Q: What does RPBE give for a (1 1 4)-oriented surface of Ni₁₂Sb₃Zn in P4/mmm?
A: The RPBE Ead(COOH) is -0.66 eV, the RPBE Ead(HCOO) is -0.94 eV and the RPBE adsorption energy difference (COOH minus HCOO) is 0.28 eV.

Q: What does RPBE give for Cu₃GeS₄ in I4̄2m (slab: large)?
A: The RPBE Ead(COOH) is -0.45 eV.

Task: estimate the RPBE result for Cu₃GaS₄ in I4̄2m (slab: large).
Answer: RPBE Ead(COOH) -0.41 eV, RPBE Ead(HCOO) -0.18 eV and RPBE adsorption energy difference (COOH minus HCOO) -0.23 eV

Task: estimate the RPBE result for a (1 1 2)-oriented surface of Co₅Ge₂Sb in I4/mcm (slab: large).
Answer: RPBE Ead(COOH) -0.53 eV, RPBE Ead(HCOO) -1.01 eV and RPBE adsorption energy difference (COOH minus HCOO) 0.48 eV